We ran r2SCAN+rVV10 on LiCo(CN₂)₂ in C2/c, no. 15 and found that its density is 3.28 g/cm3, its energy above the lowest-energy combination of other phases is 81 meV/atom and its atomization energy per atom is 5.33 eV atom⁻¹.
We ran r2SCAN+U on Ba₂CoTaO₆ in R3m, no. 160 and found that its heat of formation is -2.84 eV atom⁻¹.
When Pd5Ag2CdSn2 in R-3m is calculated with r²SCAN, the G-modulus is 25 GPa and the Young's modulus (Y) is 71 GPa.
When LiBC (lithium borocarbide) in P6₃/mmc, no. 194 is calculated with r²SCAN, the bulk modulus K is 159 GPa.